First-principles data

hybrid DFT (HSE06) run on Al1 Mo4 Nb1 (P-3m1) finished: bulk modulus = 228 GPa
HSE06+BSE run on La2 Mg1 O4 (Cmce) finished: refractive index at 589 nm with excitons = 2.155
TPSS run on Mg2 Ni3 W1 (P4/mmm) finished: formation energy = -0.03 eV/atom
DFT (LDA) run on Lu1 Sn1 Ti1 (P4/nmm) finished: density of states within about 0.2 eV of the Fermi level = 0.909 states/eV per atom
BEEF-vdW run on Al1 Ga2 Zr1 (P4/mmm) (remark: without LO-TO splitting) finished: highest zone-center phonon = 280 cm-1
PET-OMat-S (machine-learned potential) run on Ti2MoCu (P4/mmm) finished: formation energy = -0.14 eV/atom
DFT (PBEsol) run on Cs1 F3 K2 (P-3m1) finished: volume = 21.1 Å³/atom
rSCAN run on Al2 Ge1 Mg1 N4 (Pm) finished: calculated band gap = 2.79 eV
DFT (r2SCAN) run on In1 Nb2 (I4/mmm) finished: density of states within about 0.2 eV of the Fermi level = 0.730 states/eV per atom, mean Fermi velocity = 3.765 10⁵ m/s, Drude plasma energy (mean over directions) = 4.078 eV, Drude plasma energy (in the basal plane) = 4.741 eV, resistivity times mean free path, ρλ (mean over directions) = 13.04 10⁻¹⁶ Ω m², resistivity times mean free path, ρλ (in the basal plane) = 9.608 10⁻¹⁶ Ω m²
PET-MAD-S 1.6 (machine-learned potential) run on Ge1 Sn1 Te4 (P-42c) finished: elastic constant C44 = 16.72 GPa, highest zone-centre vibration of the computed cell = 251.4 cm⁻¹, Poisson's ratio (Hill average) = 0.293, longitudinal speed of sound in a polycrystal = 2.447 km/s, transverse speed of sound in a polycrystal = 1.324 km/s, elastic Debye temperature = 132.4 K
DFT (r2SCAN) run on AgMgBO3 (P-1) finished: electron effective mass = 0.50 m_e
SevenNet-0+D3(BJ) (machine-learned potential) run on Zn5S4Te (R3m), at 1.5 GPa (remark: without LO-TO splitting) finished: highest zone-center phonon = 307 cm-1